The reaction N-H* + HfCp(NMe2)3 → N-Hf(C5H5)(NMe2)2* + HNMe2 (HfCp(NMe2)3 = (cyclopentadienyl)tris(dimethylamido)hafnium) on TiN(111) slab with NH groups filling all the positions that would continue the N sublattice (0.93 nm² cell, gas at 10 Pa) was studied in transition-state theory on optB88-vdW//r2SCAN+rVV10 (remark: r2SCAN+rVV10 missed its lab check on sticking probabilities; a higher saddle may lie on the way; crowded by its periodic images; the saddle covers only part of the step), where its log10 of the net turnover frequency in s⁻¹ at 150 °C, neglecting competing reactions equals -14.3, its log10 of the net turnover frequency in s⁻¹ at 250 °C, neglecting competing reactions equals -12.7, its log10 of the net turnover frequency in s⁻¹ at 350 °C, neglecting competing reactions equals -11.5 and its log10 of the net turnover frequency in s⁻¹ at 450 °C, neglecting competing reactions equals -10.7.
Within r2SCAN+rVV10, the reaction C2H5S* → C2H5* + S* at a full inhibitor layer of diethyl sulfide (bound by Et2S → C2H5S* + C2H5*; 2.5 per nm²) on bare Ru(0001) (1.57 nm² cell) is found to have a S–C separation at the saddle point for the bond that breaks of 2.19 Å, a lower bound on the saddle-point imaginary frequency of 311 1/cm and a ZPE contribution to the barrier height of -0.07 eV.
Within transition-state theory on r2SCAN+rVV10, tricarbonyl(2,3-dimethylbutadiene)ruthenium adsorbed on HfO2(-111) (monoclinic, hydroxylated, terminal OH 2.3/nm², bridging OH 2.3/nm²) (1.31 nm² cell) (remark: not checked against measurements) is found to have an Arrhenius E_des for intact molecular desorption at 250 °C of 1.02 eV, a log10 of the attempt frequency for molecular desorption in s⁻¹ at 250 °C of 18.9, a log10(k_des/s⁻¹) for molecular desorption at 150 °C of 6.7, a log10(k_des/s⁻¹) for molecular desorption at 250 °C of 9.1, a log10(k_des/s⁻¹) for molecular desorption at 350 °C of 10.6 and a log10(k_des/s⁻¹) for molecular desorption at 450 °C of 11.7.
The reaction O-H* + Cu(dmap)2 → O-Cu(dmap)* + Hdmap (Cu(dmap)2 = bis(1-dimethylamino-2-propoxo)copper) on methylated amorphous SiO2 with 2.8 Si-CH3/nm² and 1.4 OH/nm² (model of SiOCH) (1.45 nm² cell) was studied in rev-vdW-DF2//r2SCAN+rVV10 (remark: not checked against measurements; one patch of a glass that a learned potential made; the slab may have a lower form), where its ΔEr for forming the adsorbed products from the non-interacting reactants equals -0.95 eV, its net reaction energy with reactants and products at infinite separation equals 0.00 eV and its ΔE_des (gaseous product) equals 0.95 eV.
The reaction Mo(CO)6 → Mo(CO)5* + CO* at a full inhibitor layer of (dimethylamino)dimethyl(octyl)silane (bound by SiMe2(nOct)(NMe2) → SiC11H26N* + CH3*; 1.3 per nm²), less one molecule per cell, on bare W(110) (1.48 nm² cell) was studied in rev-vdW-DF2//r2SCAN+rVV10 (remark: not checked against measurements), where its ΔEr for forming the adsorbed products from the non-interacting reactants equals -4.77 eV.
The reaction MoO2(acac)2 → MoO(acac)2* + O* (MoO2(acac)2 = bis(acetylacetonato)dioxomolybdenum) on clean Cu(111) (1.48 nm² cell, gas at 10 Pa) was studied in transition-state theory on r2SCAN+rVV10 (remark: this method missed its lab check on sticking probabilities; the path was followed in a higher electronic state; the product can fall back, so it assumes a further step that takes 1 s; with estimated vibrations), where its log10 of the net turnover frequency in s⁻¹ at 150 °C, neglecting competing reactions equals -11.9, its log10 of the net turnover frequency in s⁻¹ at 250 °C, neglecting competing reactions equals -9.9, its log10 of the net turnover frequency in s⁻¹ at 350 °C, neglecting competing reactions equals -8.6 and its log10 of the net turnover frequency in s⁻¹ at 450 °C, neglecting competing reactions equals -8.0.
Within r2SCAN+rVV10, the reaction Co(CO)2* + H2 → CoH(CO)2* + H* (with that H on an atom that held the fragment) on amorphous Al2O3 (7.2 OH per nm²) after chemisorption of cyclopentadienylcobalt dicarbonyl as O-Co(CO)2* at O-H* sites with release of CpH (1.11 nm² cell) (remark: one patch of a glass that a learned potential made; the slab has a lower form) is found to have a length of the new H-O bond in the product of 1.00 Å and a length of the new Co-H bond in the product of 1.54 Å.